DFT results

## reaction [Si(OH)₄] + C₂H₆O₂ ⇌ [Si(C₂H₅O₂)(OH)₃] + H₂O in aqueous solution, ligand, in any protonation state: ethylene glycol
r2SCAN-D4/SMD//B3LYP-D4 with 12 explicit outer waters results
remark: not checked against measurements, and ωB97M-V/SMD's mean absolute error on binding constants is 1.8 log units
log10 of the equilibrium constant at 25 °C: -2.2

## formation of [HfCl₂(OH)₄]²⁻ from [HfCl(OH)₅]²⁻, Cl⁻ and H⁺ in aqueous solution with release of H₂O
ωB97M-V/SMD//B3LYP-D4 with 12 explicit outer waters plus a DLPNO-CCSD(T) correction found without them results
remark: not checked against measurements, and ωB97M-V/SMD's mean absolute error on binding constants is 1.8 log units
log10 of the equilibrium constant at 25 °C: 3.8

## aqueous-phase ligand substitution step [TiO(H₂O)₅]²⁺ + HF ⇄ [TiF(OH)(H₂O)₄]²⁺ + H₂O
ωB97M-V/SMD//B3LYP-D4 with 12 explicit outer waters plus a DLPNO-CCSD(T) correction found without them results
remark: not checked against measurements, and ωB97M-V/SMD's mean absolute error on binding constants is 1.8 log units; a structure keeps a stray imaginary mode
log10 of the equilibrium constant at 25 °C: -2.9

## the aqueous equilibrium [TiO(H2O)5]²⁺ + C2H8O7P2 ⇌ [Ti(C2H7O7P2)(OH)(H2O)3]²⁺ + 2 H2O, ligand, in any protonation state: 1-hydroxyethane-1,1-diphosphonate
r2SCAN-D4/SMD//B3LYP-D4 with no outer waters results
remark: not checked against measurements, and ωB97M-V/SMD's mean absolute error on binding constants is 8.1 log units
log10 of the equilibrium constant at 25 °C: 5.5

## solution-phase reaction C₄H₆O₅ + [SiO₂(OH)₂]²⁻ → H₂O + [Si(C₄H₃O₅)(OH)₃]²⁻ (solvent: water), ligand, in any protonation state: L-malate
LC-ωPBE-D3(BJ)/SMD//B3LYP-D4 with no outer waters results
remark: not checked against measurements, and ωB97M-V/SMD's mean absolute error on binding constants is 8.1 log units
log10 of the equilibrium constant at 25 °C: 25.2

## [WO(O₂)₂(OH)₂]2- + H₂O₂ = [WO(O₂)₃]2- + 2 H₂O (aqueous), ligand, in any protonation state: peroxide
ωB97M-V/SMD//B3LYP-D4 with 12 explicit outer waters results
remark: not checked against measurements, and ωB97M-V/SMD's mean absolute error on binding constants is 1.8 log units
log10 of the equilibrium constant at 25 °C: 4.1
standard Gibbs energy of reaction at 25 °C: -23.6 kJ/mol

## aqueous ligand substitution [TeOF(OH)₄]⁻ + HF → [TeOF₂(OH)₃]⁻ + H₂O
ωB97M-V/SMD//B3LYP-D4 with no outer waters results
remark: not checked against measurements, and ωB97M-V/SMD's mean absolute error on binding constants is 8.1 log units
log10 of the equilibrium constant at 25 °C: 4.9
standard Gibbs energy of reaction at 25 °C: -27.9 kJ/mol

## reaction [TaO(OH)₃(H₂O)₂] + C₄H₆O₅ ⇌ [Ta(C₄H₄O₅)(OH)₃(H₂O)] + 2 H₂O in aqueous solution, ligand, in any protonation state: L-malate
r2SCAN-D4/SMD//B3LYP-D4 with 12 explicit outer waters results
remark: not checked against measurements, and ωB97M-V/SMD's mean absolute error on binding constants is 1.8 log units
log10 of the equilibrium constant at 25 °C: 5.1

## reaction [Si(OH)₄] + C₃H₆O₃ ⇌ [Si(C₃H₅O₃)(OH)₃] + H₂O in aqueous solution, ligand, in any protonation state: L-lactate
DLPNO-CCSD(T)/CBS//B3LYP-D4 plus ωB97M-V/SMD solvation with no outer waters results
remark: not checked against measurements, and ωB97M-V/SMD's mean absolute error on binding constants is 8.1 log units
log10 of the equilibrium constant at 25 °C: -2.5

## the aqueous equilibrium [CrO3(OH)]⁻ + Cl⁻ + H⁺ ⇌ [CrO3Cl]⁻ + H2O
ωB97M-V/C-PCM//B3LYP-D4 with no outer waters and a literature proton hydration energy results
remark: not checked against measurements, and ωB97M-V/SMD's mean absolute error on binding constants is 8.1 log units
log10 of the equilibrium constant at 25 °C: 3.7

## the aqueous equilibrium [ReO3(OH)(H2O)] + HF ⇌ [ReO3F(H2O)2]
DLPNO-CCSD(T)/CBS//B3LYP-D4 plus ωB97M-V/SMD solvation with no outer waters results
remark: not checked against measurements, and ωB97M-V/SMD's mean absolute error on binding constants is 8.1 log units
log10 of the equilibrium constant at 25 °C: 2.2

## reaction [NbO(O₂)(OH)(H₂O)₃] + H₂O₂ ⇌ [Nb(O₂)₂(OH)(H₂O)₃] + H₂O in aqueous solution, ligand, in any protonation state: peroxide
ωB97M-V/SMD//B3LYP-D4 with 12 explicit outer waters results
remark: not checked against measurements, and ωB97M-V/SMD's mean absolute error on binding constants is 1.8 log units
log10 of the equilibrium constant at 25 °C: 5.2
standard Gibbs energy of reaction at 25 °C: -29.4 kJ/mol